Calculated properties

## isolated Ni adatom on Rh(111) under 3% biaxial tensile strain
transition-state theory on RPBE with PBEsol's prefactor results
remark: not checked against measurements
rate per path of hopping in the easiest direction (25 °C): 2.3e+09 s⁻¹
rate per path of hopping in the easiest direction (100 °C): 1e+10 s⁻¹
rate per path of hopping in the easiest direction (250 °C): 5.4e+10 s⁻¹
rate per path of hopping in the easiest direction (400 °C): 1.4e+11 s⁻¹

## Ge dangling bond back-bonded to three O atoms near the GeO2/Ge(001) interface, 3.7 Å into the amorphous GeO2 from interface 2, total charge 0, reaction: Ge-H + NH3 → Ge-NH2 + H2
RPBE results
remark: one path at one site in one model; the bonds that change differ from those named; the products have a lower arrangement; not checked against measurements
energy of the final state relative to the neutral passivated site alone and NH3 in the gas: 1.12 eV

## a-In–Ga–Zn–O with cation ratio In:Ga:Zn = 2:1:3, hydroxyl's O at interstitial H (charge +1)
LAK on r2SCAN geometries results
remark: such values missed their lab check; a learned potential made the glass; some sites include a lasting rearrangement of the glass
size of the quadrupole coupling C_Q of ¹⁷O (mean over 29 sites): 5.37 MHz
size of the quadrupole coupling C_Q of ¹⁷O (lowest of 29 sites): 3.10 MHz
size of the quadrupole coupling C_Q of ¹⁷O (highest of 29 sites): 7.13 MHz
scatter (1σ) of the size of the quadrupole coupling C_Q of ¹⁷O (over 29 sites): 1.01 MHz
size of the quadrupole coupling C_Q of ¹⁷O (mean over the 8 sites where it's bonded to 2 In and 1 Zn): 5.38 MHz
size of the quadrupole coupling C_Q of ¹⁷O (mean over the 3 sites where it's bonded to 3 In): 5.80 MHz

## lone Ta ad-atom on Pt(111), prior to any reaction with the substrate
r2SCAN+rVV10 results
remark: this method missed its lab check; the program warned about an electronic state
binding energy against the free atom (positive if bound): 8.31 eV

## step Al(N(CH3)2)3* ⟶ Al(N(CH3)2)2* + N(CH3)2* over Al/Sc-terminated Al3Sc(111) bearing 6.9 × 10¹⁴ Cl atoms cm⁻², in-plane cell area 2.03 nm²
rev-vdW-DF2 results
remark: this method missed its lab check on clean surfaces' barriers; the layer rearranges into a higher form than its reference, and a lower one may exist
activation barrier from the adsorbed reactant: 0.53 eV

## diamond-cubic germanium, C_Ge-S_Ge associate, at the measured lattice, charge +1, spin 1/2, about C3v symmetry, nucleus: Ge with 4 Ge at 2.44 to 2.50 Å, 3.9 Å from the atom with the most spin, mean of 6 alike
PBEsol on HSE06 geometries results
remark: the isotropic part lacks core polarization
isotropic ⁷³Ge hyperfine coupling a: -3.90 MHz
axial ⁷³Ge hyperfine coupling b (A∥ = a + 2b): -0.42 MHz

## a shorted capacitor of wurtzite Zn0.67Mg0.33O (0001) between Zr-ended ZrN(111) electrodes, 8 cation planes thick, ordered alloy with zigzag chains of the rarer cation, rock-salt ZrN strained to fit the film, single domain
HSE06 band edges on the r2SCAN+rVV10 line-up results
remark: this method missed its lab check; an interface reacted; carriers spilled into the film in r2SCAN+rVV10, so barriers and fields reflect a pinned band edge, not the interface
electron barrier (interface that the polarization points away from): 0.30 eV
electron barrier (interface that the polarization points toward): -0.52 eV
hole barrier (interface that the polarization points away from): 3.14 eV
hole barrier (interface that the polarization points toward): 3.97 eV

## Ir(PF3)4 adsorbed on N-precovered Ir(111) with 3.7 N atoms per nm², in-plane cell area 1.61 nm²
r2SCAN+rVV10//rev-vdW-DF2 results
remark: the same calculation in rev-vdW-DF2 missed its lab check on clean surfaces; an adsorbed state may be short-lived; it binds differently on the clean surface
change in adsorption energy from the clean surface (positive if weaker): 0.99 eV

## gaseous Zr(OiPr)2, name: diisopropoxozirconium
binary-encounter-Bethe (BEB) theory on G0W0 levels//ωB97X-D3(BJ) results
remark: not checked against measurements; a ground state's spin is unsure; spin-contaminated
peak total electron-impact ionization cross section: 27.3 Å²
electron energy at the peak of the ionization cross section: 72 eV

## clean (10-10)-oriented AlN surface, C atom (in C5H2F5O2; bonded to 3 F and C) of reacted hexafluoroacetylacetone (enol) (split into C5H2F5O2 (on Al and N) and F (on Al)), surface concentration Γ = 1.08 nm⁻²
HSE06 ΔSCF on r2SCAN+rVV10 geometries results
remark: not checked against measurements; other products may be lower; less sure, as electrons probably drifted into a level that the hole pulls down
core-level C 1s binding-energy shift (relative to C bonded to 3 F and C in gaseous Hhfac, 1.34, 1.34, 1.34 and 1.52 Å from its heavy neighbours): -1.70 eV

## bare Ag(111), ordered monolayer of the carboxylic acid C12H22O2 (R-COOH → RCOO* + ½ H2, R = undec-10-enyl), 4.63 molecules per nm², 1 per cell
BEEF-vdW on rev-vdW-DF2 geometries results
remark: not checked against measurements
reaction energy per molecule (from the uncoated surface and the gas, negative if favourable): -0.67 eV
work function of the uncoated surface: 4.65 eV

## alpha-quartz silica, point defect Te_O, charge +1, spin 1/2, about C1 symmetry, nucleus: Si with 3 O at 1.59 to 1.60 Å and 1 Te at 2.47 Å, 2.47 Å from the atom with the most spin, mean of 2 alike
HSE06 hybrid DFT results
remark: the isotropic part lacks core polarization
isotropic ²⁹Si hyperfine coupling a: 26.7 MHz
axial ²⁹Si hyperfine coupling b (A∥ = a + 2b): 1.21 MHz

## zinc-blende GaAs in F-43m, Ga on As's site next to Si on As's site, charge -1, Cs symmetry, local vibrational mode: the 2nd highest of 3
r2SCAN meta-GGA results
remark: the structure may be metastable in r2SCAN; a nearby empty level may soften the modes too much
isotope shift of the harmonic wavenumber (³⁰Si in place of ²⁸Si at the defect's Si): -9.9 cm-1

## hydroxylated α-Al2O3(0001) surface with 15.3 bridging OH groups per nm², band of the antisymmetric C-H stretch of CH3 bonded to Al (4 modes per cell) at the reacting site after the step O-SiMe3* + AlMe3 → O-AlMe2* + SiMe4 (earlier: SiMe3(NMe2) binds at O-H and loses NMe2 as HNMe2), in-plane cell area of 1.4 nm²
r2SCAN+rVV10 results
remark: not checked against measurements; the product may have lower forms
infrared intensity (per cell, field normal to the surface): 33 km/mol

## Si(111)-(2×2) with adatoms and rest atoms and 3.9 HBr nm⁻² adsorbed on the initially clean surface, removal of one surface atom as SiBr2(g), surface area of 1.53 nm² per cell
rev-vdW-DF2//r2SCAN+rVV10 results
remark: not checked against measurements; a rebuilt layer, which a real surface needn't reach; an upper bound
removal energy (at the easiest site found, with any ligands taken from the surface): 3.92 eV

## bixbyite indium oxide, Si_In-O_i associate, charge +2, C1 symmetry, local vibrational mode: the 5th highest of 5, in a phonon gap
r2SCAN meta-GGA results
remark: its lab check passed, but had no case like this; may lie within the host's longitudinal optical band
harmonic wavenumber: 271 cm-1
harmonic wavenumber (¹⁸O in place of ¹⁶O at the defect's O): 269 cm-1
harmonic wavenumber (³⁰Si in place of ²⁸Si at the defect's Si): 270 cm-1